Computed values

Calculations on the (010) surface of Sc2CoSiGe in C2/m (7.9 Å film) with GGA-PBEsol yield a theoretical band gap of 0.00 eV. With HSE, we obtain for ordered Cu₂ZnSn₀.₅Ge₀.₅Se₄ in Amm2, #38 a theoretical band gap of 0.70 eV. Calculations on the (110) surface of Ti2TaSb in P4/mmm (9.7 Å film) with GGA-PBEsol yield a theoretical band gap of 0.00 eV. With r²SCAN, we obtain for the (10-10) surface of CaCu2Al in P63/mmc (7.3 Å film) a theoretical band gap of 0.00 eV. Calculations on the (112̄0) surface plane of Al₄Ag₃ in R3̄m, #166 (film 5.9 angstroms in thickness) with TASK yield a theoretical band gap of 0.00 eV. Calculations on a (010) slab of Mo₂WNb₃ (~8 Å thick ({100} of the parent tetragonal lattice), outermost Mo replaced by Re) with optB88-vdW yield a theoretical band gap of 0.00 eV. With r2SCAN+D3(BJ), we obtain for the (112̄0) surface plane of C40 vanadium disilicide (film 9.8 angstroms in thickness) a theoretical band gap of 0.00 eV. Experimentally, bulk VSi2 (P6222) has a band gap of 0 eV (a metal, no gap). With r²SCAN, we obtain for the (110) surface of GdCu2In in Fm-3m (9.3 Å film) a theoretical band gap of 0.00 eV.